With GGA-PBEsol, we obtain for InKS (P2_1/m) (remark: without LO-TO splitting) a highest zone-center phonon of 226 cm⁻¹.